DFT results

When the band of the bend of CH bonded to two C and Ru (the 5th highest in wavenumber of 7 such; one mode per cell) at the reacting site after the step Ru(chd)(CO)3 → Ru(chd)(CO)2* + CO (chd = 1,3-cyclohexadiene) on β-Si3N4(0001) functionalized with NH2 at 6.0/nm² and NH at 6.0/nm² (supercell cross-section 1.5 nm²) is calculated with r²SCAN+rVV10 (remark: not checked against measurements; the product may have lower forms), the absolute IR intensity A per cell (E-field perpendicular to the surface) is 0.4 km/mol.
We ran r²SCAN+rVV10 on the band of the bend of OH bonded to Si and Zr (one mode per cell) at the reacting site after the step O-SiMe3* + ZrCl4 → O-ZrCl3* + SiMe3Cl (earlier: SiMe3(NMe2) binds at O-H and loses NMe2 as HNMe2) on alpha-cristobalite SiO2 (101) surface carrying 4.9 × 10¹⁴ single silanols/cm² (supercell cross-section 1.6 nm²) (remark: not checked against measurements; the product may have lower forms) and found that its absolute IR intensity A per cell (E-field perpendicular to the surface) is 140 km/mol.
When the band of the bend of NH bonded to Hf and Si (mixed with the N-C stretch of CH3 bonded to N; 2 modes per cell) at the reacting site after the step N-H* + Hf(NEtMe)4 → N-Hf(NEtMe)3* + HNEtMe on Si(100)-(2×1) with 0.5 ML NH2 and 0.5 ML H (one of each on every dimer, NH2 all on one side of the row) (supercell cross-section 1.2 nm²) is calculated with DFT (PBEsol) (remark: not checked against measurements; the product may have lower forms; rough, from few k-points), the per-cell infrared absorption intensity summed over x and y in the surface plane is 340 km/mol.
When the band of the torsion of CH3 bonded to three Ru (mixed with the rock of CH3 bonded to three Ru; one mode per cell) at the reacting site after the step SiMe3* → SiMe2* + Me* (earlier: SiMe3(NMe2) dissociates at its bond to NMe2) on bare Ru(0001) (1.0 nm² cell) is calculated with r²SCAN+rVV10 (remark: not checked against measurements; the product may have lower forms), the absolute IR intensity A per cell (E-field perpendicular to the surface) is 0.0 km/mol.
We ran rev-vdW-DF2 on the band of the antisymmetric deformation of CH3 bonded to three Mo (mixed with the umbrella of CH3 bonded to three Mo; the lower in wavenumber of 2 such; one mode per cell) at the reacting site before the step Me* → CH2* + H* (earlier: Me is adsorbed alone) on bare Mo(110) surface (supercell cross-section 1.1 nm²) (remark: not checked against measurements) and found that its absolute IR intensity A per cell (E-field perpendicular to the surface) is 6.1 km/mol.
We ran r²SCAN+rVV10 on the band of the O-H stretch of OH bonded to Ga (one mode per cell) at the reacting site after the step O-AlCl2* + H2O → O-AlCl(OH)* + HCl (earlier: AlCl3 monomer binds at O-H and loses Cl as HCl) on amorphous InGaZnO4 surface model (OH coverage = 6.9 nm⁻²) (supercell cross-section 1.2 nm²) (remark: not checked against measurements; one small patch, and a learned potential made the glass; noisy force constants; the product may have lower forms) and found that its absolute IR intensity A per cell (E-field perpendicular to the surface) is 9.4 km/mol.